Simulation summary

Crystal  Space group  Theory  ΘD (elastic) [K]
CsLi3Ta3NbS12  R-3  MACE-MPA-0 (machine-learned potential)  319.1
Cs3InBr4  I4/mmm  DFT-PBEsol  113.6